zinc-blende AlP(110) surface [F4̄3m], 5.8 Å thick film
functional: SCAN
calculated smallest direct gap: 0.792 eV
observed: bulk AlP (F-43m): smallest direct gap = 3.56 eV (300 K)

CdS, thin (110)-oriented layer, ~15 Å thick
functional: HSE06@PBE
calculated smallest direct gap: 2.250 eV